Calculated properties

crystal, symmetry, system, theory, remark, isotropic ¹⁷O hyperfine coupling a [MHz], axial ¹⁷O hyperfine coupling b (A∥ = a + 2b) [MHz], quadrupole coupling eQVzz/h of ¹⁷O [MHz], net spin on the atom (in its Voronoi cell) [electrons]
m-hafnium dioxide, -, "point defect Ni_i, charge +3, spin 1/2, about C1 symmetry, nucleus: O with 4 Hf at 2.15 to 2.27 Å, 2.62 Å from the atom with the most spin", DD-PBE0 on HSE06 geometries, -, -15.6, -9.35, -1.93, 0.052
α-quartz silicon(IV) oxide, -, "(N_O + Cu_i) complex, charge -1, spin 1/2, about C1 symmetry, nucleus: O with 2 Si at 1.59 to 1.65 Å, 3.7 Å from the atom with the most spin", PBEsol on HSE06 geometries, this charge is never the stable one, -11.0, -1.26, -5.23, 0.009
alpha-Al2O3, R-3c, "Mg on Al's site next to interstitial H, charge +2, spin 1, about C1 symmetry, nucleus: O with 3 Al at 1.90 to 1.99 Å, with the most spin", PBEsol on HSE06 geometries, -, -14.1, -43.3, -7.82, 0.605